Simulation summary

r2SCAN+rVV10//rev-vdW-DF2 predicts that OSiO(ads) on IrAl(110) with Al/Ir termination (remark: the same calculation in rev-vdW-DF2 missed its lab check) has a formation energy relative to H2O(g), SiH4(g) and H2(g) of -2.66 eV.
r2SCAN+rVV10//rev-vdW-DF2 predicts that CH3C(CH)CHC(CH2)CH3/Ru(10-15) (remark: the same calculation in rev-vdW-DF2 missed its lab check) has a formation energy w.r.t. CH4(g) + H2(g) of 4.60 eV.
HSE06 hybrid DFT gives Cl on O's site in amorphous InGaZnO4 (at an O site originally bonded to Ga at 1.83 Å, In at 2.11 Å, In at 2.18 Å, In at 2.27 Å, Fermi level at the conduction band minimum, against ½Cl2 and ½O2) (remark: a learned potential made the glass; not checked against measurements; one site in one model; a lower form of another sort isn't counted) a formation energy of the defect in the +1 charge state of 3.02 eV.
r2SCAN+rVV10//rev-vdW-DF2 predicts that Mo(C6H6)(CO)2 adsorbed on Mo(110) (remark: the same calculation in rev-vdW-DF2 missed its lab check) has an E_form using solid Mo and CH4, H2O and H2 gases as references of 6.92 eV.
optB88-vdW//rev-vdW-DF2 predicts that CCHCHCHCCC adsorbed on Al/Co-terminated CoAl(110) (remark: the same calculation in rev-vdW-DF2 missed its lab check) has a formation energy w.r.t. CH4(g) + H2(g) of 8.90 eV.
r2SCAN+rVV10//rev-vdW-DF2 gives nitrogen adatom on CH3C-precovered rhodium (111) (5.0 × 10¹⁴ CH3C per cm²) (1.01 nm² cell) (remark: the same calculation in rev-vdW-DF2 missed its lab check on clean surfaces; the slab's lower magnetic state isn't used) a formation energy w.r.t. NH3(g) + H2(g) of 0.56 eV and a change in adsorption energy relative to the clean surface (positive = weaker binding) of 0.21 eV.
RPBE//rev-vdW-DF2 gives Ru(CH3C(O)CC(CH3)O) adsorbed on Ru/Si-terminated CsCl-type RuSi(110) (remark: the same calculation in rev-vdW-DF2 missed its lab check) an E_form using solid Ru and CH4, H2O and H2 gases as references of 7.89 eV.
r2SCAN+rVV10//rev-vdW-DF2 predicts that Si(CH3)(N(C(CH3)(NCH3))(CH3)) in the adsorbed state on the (111) face of Ir (remark: the same calculation in rev-vdW-DF2 missed its lab check) has a ΔE_form (ref. CH4(g), NH3(g), SiH4(g), H2(g)) of 1.03 eV.